DFT results

Ge(100)-(2×1), with one H on each dimer atom, surface Ge atom (bonded to H and 2 Ge, and to In of the adsorbate; 0.2 Å above the adsorbate-free surface's top heavy atom) beside reacted InMe3 (split into C2H6In (on Ge) and CH3 (on Ge)), coverage 0.78 per nm² by HSE06 ΔSCF on r2SCAN+rVV10 geometries (remark: its lab check passed, but had no case like this; a 3p hole stands in for the 3d one; other products may be lower) → Ge 3d5/2 core ionization energy (relative to the vacuum level of the surface with no adsorbate, calibrated using one experimental peak) 33.64 eV, Ge 3d5/2 CLS relative to the substrate component -0.06 eV